Calculated properties

substitutional Cu at the Co site 1.9 Å below the Co/Si-terminated CoSi₂(110) surface; RPBE on rescaled rev-vdW-DF2 geometries (remark: the same calculation in rev-vdW-DF2 missed its lab check on pure metals); formation energy of substitutional Cu on the Co site, referenced to solid Cu and ferromagnetic solid Co 1.34 eV; segregation energy E_seg with respect to the same type of site at a depth of 3.8 Å (negative if this site is favoured) -0.08 eV
reduced-density amorphous InGaZnO₄ (ρ = 5.53 g cm⁻³), O atom (bonded to 1 In, 2 Ga and 1 Zn; 3.19 Å from the defect) at an O vacancy holding one H (charge -1; as H on metal; the missing O was bonded to 1 Ga and 3 Zn; nearest metals Zn at 2.0 Å, Ga at 2.2 Å, Zn at 2.5 Å, Zn at 2.5 Å and Zn at 2.7 Å); DFT (r2SCAN) (remark: such values missed their lab check; a learned potential made the glass; it may ionize in a larger cell; metals trap two of the electrons, and in HSE06 such forms are almost never as stable as charge +1); oxygen-17 quadrupolar coupling C_Q -2.11 MHz; EFG tensor asymmetry 0.81
wz-GaN:Zn,Ti with 16.7% Zn and 16.7% Ti as percentages of all cation sites, (0001) thin film under +2% biaxial strain, one quasirandom Ga₃₂Zn₈Ti₈N₄₈ supercell; r2SCAN+rVV10; ECN of N 3.9; d_mean(N), bond length 1.969 Å
gaseous OBr2⁺, doublet, cation of: oxygen dibromide; ωB97X-D3(BJ); ω_1 (harmonic, 3 modes in ascending order) 204 cm^-1; ω_2 (harmonic, 3 modes in ascending order) 602 cm^-1; ω_3 (harmonic, 3 modes in ascending order) 607 cm^-1
a-Ga-Zn-O (Ga:Zn = 1:5) containing an H_i defect, 150-atom supercell, sample 3; DFT (r2SCAN) (remark: a learned potential made the glass; not checked against measurements; the RPA puts such levels lower in energy); Ec − E(+1/-1) between the ground-state sites of the two charge states (q = -1: hydride only) -0.74 eV; energy of the conduction band minimum relative to the (+1/-1) transition level, between each charge state's most favourable site -0.63 eV
reaction Al(CH3CH(CH2)CH3)3(g) + Ru(EtCp)2(g) → RuAl(s) + 2 cyclo[C(CHCH3)CHCHCHCH](g) + 3/2 CH3CH(CH3)CH3(g) + 3/2 CH3C(CH2)CH3(g) + H2(g); rev-vdW-DF2 (remark: this method missed its lab check, putting depositions too far uphill); reaction energy (electronic) 1.15 eV; Gibbs reaction energy at 200 °C, all gases at 1 bar each -2.27 eV; Gibbs reaction energy at 300 °C, all gases at 1 bar each -2.90 eV; Gibbs reaction energy at 400 °C, all gases at 1 bar each -3.53 eV
reaction CH₃NC(CH₃)NC* + O* → CH₂NC(CH₃)NC* + OH* on the Ru(0001) surface; harmonic transition-state theory on RPBE//rev-vdW-DF2; log10 of the forward reaction rate per site in s⁻¹ at unit coverages and 200 °C -1.7; log10 of the forward reaction rate per site in s⁻¹ at unit coverages and 300 °C 0.9; log10 of the forward reaction rate per site in s⁻¹ at unit coverages and 400 °C 2.6; log10 of the site-normalized backward rate constant in s⁻¹ at unit coverages, 300 °C 4.5
amorphous In-Ga-Zn oxide (In:Ga:Zn = 1:1:2), In atom (bonded to 5 O; 3.43 Å from the defect) at interstitial H (charge +1; as a hydroxyl; nearest metals Zn at 2.4 Å, Zn at 2.6 Å, Zn at 2.9 Å, In at 2.9 Å and In at 3.4 Å); DFT (r2SCAN) (remark: not checked against measurements; a learned potential made the glass; without the cell's charged background, about 0.2 eV higher per unit of positive charge; with the core hole its sign may differ); initial-state indium 1s core-electron binding energy minus its mean value in the film without defects 0.19 eV; In 1s BE shift (initial state only, same atom, defective minus pristine) 0.09 eV
α-Al2O3 (R-3c), Ge on Al's site next to a vacancy of Al, charge 0, spin 1, about C1 symmetry, nucleus: Ge with 6 O at 1.84 to 1.95 Å, part of the defect, 3.81 Å from the atom with the most spin; DD-PBE0 on HSE06 geometries (remark: the ground state is unsure); ⁷³Ge quadrupolar coupling constant -8.24 MHz; integrated spin magnetization in the atom's Voronoi volume 0.000 electrons
the reaction CH2OH* → CH2* + OH* on Si-terminated C49-TiSi2(021) (axes a < c < b); harmonic transition-state theory on optB88-vdW//rev-vdW-DF2 (remark: the same calculation in rev-vdW-DF2 missed its lab check on barriers; the surface itself rearranges); decadic logarithm of the forward rate coefficient in s⁻¹ at 200 °C 5.0; decadic logarithm of the forward rate coefficient in s⁻¹ at 300 °C 6.4; decadic logarithm of the forward rate coefficient in s⁻¹ at 400 °C 7.4; log10 of the site-normalized backward rate constant in s⁻¹ at unit coverages, 300 °C -5.5
amorphous Si3N4 with 4.3 NH2 and 4.3 NH per nm², reaction Mo(PhEt)2 → Mo(PhEt)* + PhEt (Mo(PhEt)2 = bis(ethylbenzene)molybdenum) at a full inhibitor layer of butanal (bound by butanal → C4H8O*; 0.9 per nm²), 1.16 nm² cell; HSE06-D3(BJ)//r2SCAN+rVV10 (remark: not checked against measurements; crowded by its periodic images; from a constrained structure, not a true saddle; its edge-sharing tetrahedra may be unusually reactive; one patch of a glass that a learned potential made; the slab has a lower form); activation barrier relative to the adsorbed state 1.63 eV
magnesium-doped wurtzite ZnO (25% of cation sites) with dopants filling consecutive basal planes in turn, zero stress, Zn₃₆Mg₁₂O₄₈ supercell, lowest-energy unconstrained polarization switching path found for 48 formula units; DFT (r2SCAN) (remark: not checked against measurements); polarisation switching barrier 57.6 meV per formula unit
COH* on Si-terminated Mo₃Si(110); RPBE//rev-vdW-DF2 (remark: the same calculation in rev-vdW-DF2 missed its lab check); formation energy (gas-phase references: CH₄, H₂O, H₂) 2.59 eV
gaseous Pt(MeCp)Me3; PBE0-D3(BJ); dipole moment 1.99 D; ε_HOMO -6.24 eV; calculated energy difference between the LUMO and the HOMO 6.01 eV; ZPVE 584.1 kJ mol⁻¹; absolute entropy at 298 K (standard state) 484 J/(mol K); wavenumber of the strongest IR-active mode in the harmonic approximation 3040 cm^-1
a free-standing (101) film of 5 cation layers cut from tetragonal (P42/nmc) ZrO2, indexed on a 3.6 × 3.6 × 5.2 Å cell, with 6 H2O taken up on each face per 45 Å² cell; r2SCAN+rVV10 (remark: not checked against measurements); average surface M–O_3c bond length 2.09 Å; average Bader charge of 3-fold coordinated surface O -1.29 e; average surface M–O_4c bond length 2.25 Å; average Bader charge of 4-fold coordinated surface O -1.33 e; mean surface M–(μ_1-OH) distance 2.13 Å; average Bader charge per surface OH with 1 cation neighbor -0.69 e
gaseous TiCl3(OAc), name: (acetato)trichlorotitanium; ωB97X-D3(BJ); Cl-Ti-O bond angle (min.) 89 degrees; largest chlorine–titanium–oxygen bond angle 153 degrees; ∠O–Ti–O 63 degrees
hexagonal LuNi₄B (P6/mmm, #191); RPBE (remark: not checked against measurements); G/A (ballistic) across (0001) 0.627 ×10¹⁵ S/m²; G/A (ballistic) across (101̄0) 0.347 ×10¹⁵ S/m²; G/A (ballistic) across (112̄0) 0.350 ×10¹⁵ S/m²; G/A (ballistic) across (101̄1) 0.483 ×10¹⁵ S/m²; ballistic conductance per area, mean over all planes 0.478 ×10¹⁵ S/m²
isolated neutral Mn–Ta atom pair, zero of energy at infinitely separated atoms, lowest electronic state obtained; scalar-relativistic ωB97M-V (remark: not checked against measurements); pair interaction energy at an interatomic distance of 0.3 Å 10045.2 eV; pair interaction energy at an interatomic distance of 0.35 Å 6673.6 eV; pair interaction energy at an interatomic distance of 0.4 Å 4519.2 eV; pair interaction energy at an interatomic distance of 0.45 Å 3136.4 eV; pair interaction energy at an interatomic distance of 0.5 Å 2237.1 eV; pair interaction energy at an interatomic distance of 0.6 Å 1204.7 eV
monoclinic CuAl (C2/m, #12), Al_{Cu}, Cu 4i site having Al as its 1NN at 2.49 Å, cell setting with β = 125°; RPBE + dilute-defect thermodynamics (remark: not checked against measurements); low-temperature effective formation energy at exact stoichiometry 0.50 eV
monoclinic (P21/c) ZrO2 with Gd on 12.5% of the cation sites and F on 6.25% of the anion sites, stress-free, one quasi-random Zr28Gd4O60F4 cell; r2SCAN+rVV10; ECN of Gd 6.8; d_mean(Gd), bond length 2.285 Å; ECN of Zr 6.7; d_mean(Zr), bond length 2.144 Å; ECN of O 3.4; d_mean(O), bond length 2.154 Å
HF on Rh(211); detailed balance with unit sticking on rev-vdW-DF2 (remark: this method missed its lab check on binding energies); lg(k_des/s⁻¹) at T = 200 °C 10.8; lg(k_des/s⁻¹) at T = 300 °C 11.3; lg(k_des/s⁻¹) at T = 400 °C 11.6
wurtzite BeO, Sb_{Be}, defects of charge +1 at 1×10²⁰ cm⁻³, no scattering by free electrons or holes, mean over crystal directions; HSE06 (partly with r2SCAN force constants) + T-matrix and Boltzmann transport (remark: the same calculation in r2SCAN missed its lab check on dopants that give free carriers; the defect's scattering is probably a little low); thermal conductivity (lattice part, 200 K) 118 W m⁻¹ K⁻¹; thermal conductivity (lattice part, 400 K) 105 W m⁻¹ K⁻¹; thermal conductivity (lattice part, 600 K) 83.0 W m⁻¹ K⁻¹
monoclinic HfO2 (P21/c), interstitial W, charge +3, spin 1/2, about C1 symmetry, nucleus: Hf with 7 O at 2.07 to 2.21 Å, 2.85 Å from the atom with the most spin; hybrid DFT (HSE06) (remark: hardly checked against measurements for such a metal; the isotropic part lacks core polarization); A_iso(¹⁷⁷Hf) -1.29 MHz; b(¹⁷⁷Hf) in A∥ = a + 2b 4.21 MHz
bare W(110) surface, Mo(CO)6 adsorbed on a full inhibitor layer of trichloro(propyl)silane (bound by Si(nPr)Cl3 → SiC3H7* + 3 Cl*; 1.3 per nm²), less one molecule per cell,, slab cell with a surface area of 1.48 nm²; r2SCAN+rVV10 (remark: not checked against measurements; the adsorbed molecule has taken so much charge that it has all but reacted); adsorption energy for molecular (undissociated) adsorption, negative if favourable -5.52 eV